Computed values

At the r²SCAN level, ZrFeNi (Imma) shows an electric field gradient Vzz at Ni of 2.56 ×10²¹ V/m², an electric field gradient asymmetry η at the nickel nucleus of 0.18, a magnitude of the Ni quadrupole coupling constant of 10.0 MHz and a highest-frequency Ni NQR line of 5.04 MHz. At the r²SCAN level, AgGa2Sn (C2/c) shows an electric field gradient Vzz at Ag of 5.35 ×10²¹ V/m², an electric field gradient asymmetry η at the silver nucleus of 0.73, an electric field gradient Vzz at Ga of 4.08 ×10²¹ V/m², an electric field gradient asymmetry η at the gallium nucleus of 0.72, a magnitude of the Ga quadrupole coupling constant of 16.9 MHz and a highest-frequency Ga NQR line of 9.15 MHz. According to r²SCAN, ScAg2Ga (P63/mmc) has an electric field gradient Vzz at Ga of 9.68 ×10²¹ V/m², an electric field gradient asymmetry η at the gallium nucleus of 0.00, a magnitude of the Ga quadrupole coupling constant of 40.0 MHz and a highest-frequency Ga NQR line of 20.0 MHz. At the r²SCAN level, LaPd2Ga2 (P4/nmm) shows an electric field gradient Vzz at La of 2.34 ×10²¹ V/m², an electric field gradient asymmetry η at the lanthanum nucleus of 0.00, a magnitude of the La quadrupole coupling constant of 11.7 MHz and a highest-frequency La NQR line of 2.50 MHz. At the r²SCAN level, Ca2LaZn (I4/mmm) shows an electric field gradient Vzz at La of 2.19 ×10²¹ V/m², an electric field gradient asymmetry η at the lanthanum nucleus of 0.00, a magnitude of the La quadrupole coupling constant of 10.9 MHz, a highest-frequency La NQR line of 2.34 MHz, an electric field gradient Vzz at Zn of 0.70 ×10²¹ V/m² and an electric field gradient asymmetry η at the zinc nucleus of 0.00. According to r²SCAN, TiCuGa (Imma) has an electric field gradient Vzz at Ti of 0.50 ×10²¹ V/m², an electric field gradient asymmetry η at the titanium nucleus of 0.45, a magnitude of the Ti quadrupole coupling constant of 2.99 MHz, a highest-frequency Ti NQR line of 0.628 MHz, an electric field gradient Vzz at Cu of -2.95 ×10²¹ V/m² and an electric field gradient asymmetry η at the copper nucleus of 0.66. At the r²SCAN level, ruarsite (RuAsS) (P21/c) shows an electric field gradient Vzz at Ru of -8.61 ×10²¹ V/m², an electric field gradient asymmetry η at the ruthenium nucleus of 0.10, a magnitude of the Ru quadrupole coupling constant of 95.8 MHz, a highest-frequency Ru NQR line of 28.7 MHz, an electric field gradient Vzz at As of 26.7 ×10²¹ V/m² and an electric field gradient asymmetry η at the arsenic nucleus of 0.13. According to r²SCAN, FeNi2 (Cmcm) has an electric field gradient Vzz at Fe of 1.00 ×10²¹ V/m² and an electric field gradient asymmetry η at the iron nucleus of 0.34. At the r2SCAN+rVV10 level, NiZr2Te4 (Cm) shows an electric field gradient Vzz at Ni of -0.80 ×10²¹ V/m², an electric field gradient asymmetry η at the nickel nucleus of 0.62, a magnitude of the Ni quadrupole coupling constant of 3.13 MHz and a highest-frequency Ni NQR line of 1.66 MHz. According to r²SCAN, La4SnGeO (Cmcm) has an electric field gradient Vzz at Sn of 4.14 ×10²¹ V/m², an electric field gradient asymmetry η at the tin nucleus of 0.56, an electric field gradient Vzz at Ge of 3.82 ×10²¹ V/m², an electric field gradient asymmetry η at the germanium nucleus of 0.46, a magnitude of the Ge quadrupole coupling constant of 18.1 MHz and a highest-frequency Ge NQR line of 2.96 MHz. According to r2SCAN+U+rVV10, KAgFeCl5 (C2/c) has an electric field gradient Vzz at Fe of -1.25 ×10²¹ V/m² and an electric field gradient asymmetry η at the iron nucleus of 0.41. According to r²SCAN, Y3Ni8Sn (R3m) has an electric field gradient Vzz at Sn of 0.66 ×10²¹ V/m² and an electric field gradient asymmetry η at the tin nucleus of 0.00.